{"formula": "Cr4GaGeC2", "sg": "No. 187", "xc": "r2SCAN", "N(EF) [per eV per atom]": 0.53}
{"formula": "Ta2Co3Au2", "sg": "No. 166", "xc": "r2SCAN", "L* (CIELAB colour)": 77, "redness (a*)": 2, "CIE 1976 b* coordinate": 2, "C*": 3}
{"formula": "Tl2NiI6", "sg": "No. 12", "xc": "r2SCAN+U+rVV10", "magnetic moment at the Ni site [μB]": 1.13}
{"formula": "Ba2Ir2Sn2B", "sg": "No. 12", "xc": "r2SCAN", "real permittivity ε′ at 633 nm": 4.9, "imaginary part of the relative permittivity at 633 nm": 9.6}
{"formula": "V3SeI7", "sg": "No. 1", "xc": "r2SCAN+U+rVV10", "me* at 16° from c [m_0]": 2.8, "effective mass of electrons (13° from the normal to the a–c plane) [m_0]": 3.7, "effective electron mass at 17° to the a direction [m_0]": 15}
{"formula": "SrAu2ZnSi", "sg": "I-4m2", "xc": "r2SCAN", "B0 [GPa]": 82}
{"formula": "Sr2CoCuSn4", "sg": "Amm2", "xc": "r2SCAN", "magnetic moment per atom [μB/atom]": 0.0}
{"formula": "La2Pd5Ag", "sg": "I4/mmm", "xc": "r2SCAN", "V/N [Å3/atom]": 19}